DFT results

Compound  Space group  System  Method  Remark  Result
wurtzite AlN  P63mc  Mg on Al's site next to Zn on Al's site, in its lowest form at each charge  DD-r2SCAN  not checked against measurements  lowest principal value of the elastic dipole (positive if it expands the crystal) (charge 0) 9.0 eV; middle principal value of the elastic dipole (positive if it expands the crystal) (charge 0) 12.4 eV; highest principal value of the elastic dipole (positive if it expands the crystal) (charge 0) 17.2 eV
wurtzite gallium(III) nitride  P6$_{3}$mc, no. 186  boron-on-gallium substitution next to a manganese-on-gallium substitution, charge +1, C1 symmetry, local vibrational mode: the 5th highest of 10, in a phonon gap  r²SCAN  -  share of the mode's kinetic energy (on an N 1.65 Å from the defect's B, the higher in share of 2 such) 0.27; share of the mode's kinetic energy (on an N 1.67 Å from the defect's B, the higher in share of 2 such) 0.24; share of the mode's kinetic energy (on the defect's B) 0.11; share of the mode's kinetic energy (on a nearby N) 0.09; share of the mode's kinetic energy (on an N 1.67 Å from the defect's B, the lower in share of 2 such) 0.07; share of the mode's kinetic energy (on an N 1.65 Å from the defect's B, the lower in share of 2 such) 0.03